Formula; System; Theory; Remark; Result
single Cr atom on defective monolayer h-BN (free-standing, single N vacancy); -; HSE06+rVV10 on r2SCAN+rVV10 geometries; the same calculation in r2SCAN+rVV10 missed its lab check; "binding energy at the most stable site, relative to the free atom (positive = bound) 1.62 eV; saddle-point energy for passing through, measured from the free-atom limit 1.09 eV; energy of the most strongly bound site measured from the adatom state on the pristine sheet -1.43 eV; relative energy of the pass-through transition state (zero: adatom on pristine sheet) 1.28 eV"
cluster of 6 Zn atoms on the bare monoclinic HfO₂(1̄11) surface; most stable cluster geometry obtained, surface reaction not included; HSE06+D3(BJ)//r2SCAN+rVV10; the same calculation in r2SCAN+rVV10 missed its lab check; "average adatom–adatom binding energy per atom of the cluster, isolated-adatom reference (positive = attractive) 0.29 eV; cluster binding energy per atom with respect to atoms in vacuum (> 0 if bound) 0.74 eV; energy required to break up into separate 4- and 2-atom clusters on the surface 0.84 eV"
In-Ga-Zn oxide (amorphous, 1:1:2 metal atomic ratio); "Zn atom (bonded to 4 O; 3.40 Å from the defect) at an O vacancy (charge +2; the missing O was bonded to 2 In and 1 Ga; nearest metals In at 2.2 Å, Ga at 2.5 Å, In at 2.5 Å, Zn at 3.4 Å and In at 3.9 Å)"; r²SCAN; "such values missed their lab check; a learned potential made the glass; includes a lasting rearrangement of the glass"; "⁶⁷Zn C_Q 19.6 MHz; quadrupole asymmetry parameter η 0.18"
CH₃OH adsorbate on Al₃Ti(110), Al-terminated; -; optB88-vdW//rev-vdW-DF2; the same calculation in rev-vdW-DF2 missed its lab check; "chemisorption or physisorption energy (negative if bound) -0.71 eV; E_f [CH₄(g)/H₂O(g)/H₂(g) reference] 0.44 eV"
a shorted capacitor of wurtzite Al0.67Sc0.33N (0001) between Mo(110) electrodes; 10 cation planes thick, ordered alloy with zigzag chains of the rarer cation, bcc Mo strained to fit the film, abrupt single-domain model, planes counted from the interface that the polarization points away from; r2SCAN+rVV10; not checked against measurements; "average cation charge from Bader analysis in cation layer 7 2.23 e; average cation charge from Bader analysis in cation layer 8 2.23 e; average cation charge from Bader analysis in cation layer 9 2.22 e; average cation charge from Bader analysis in cation layer 10 2.04 e"
fragmentation of a free Zn(SH) molecule into Zn⁺ + SH⁻ by inelastic electron scattering; -; B2GP-PLYP-D3(BJ)//ωB97X-D3(BJ); not checked against measurements; thermochemical reaction threshold ΔE(0 K) 8.31 eV
In-Ga-Zn oxide (amorphous, 1:2:1 metal atomic ratio); "Ga atom (bonded to 4 O; 3.85 Å from the defect) at an O vacancy holding two H (charge +2; as one H on metal and a hydroxyl; the missing O was bonded to 2 In, 1 Ga and 1 Zn; nearest metals Zn at 2.0 Å, Ga at 2.1 Å, In at 2.5 Å, In at 2.9 Å and Ga at 3.2 Å)"; LAK on r2SCAN geometries; "such values missed their lab check; a learned potential made the glass; the sign means little, as η is near 1"; ⁷¹Ga quadrupolar coupling constant C_Q 17.6 MHz
low-density a-InGaZnO₄ model with ρ = 5.53 g·cm⁻³; "O atom (neighbours Zn at 1.92 Å (which has 5 O), In at 2.02 Å (5 O), In at 2.06 Å (4 O); 2.77 Å from the defect) at an O vacancy holding two H (charge 0; as two H on metals; the missing O was bonded to 1 In, 1 Ga and 1 Zn; nearest metals Zn at 2.6 Å, In at 2.6 Å, Ga at 2.7 Å, Zn at 2.9 Å and Zn at 3.2 Å)"; LAK ΔSCF on r2SCAN geometries; "not checked against measurements; a learned potential made the glass"; ΔBE(O 1s) relative to the O mean in the defect-free film -0.94 eV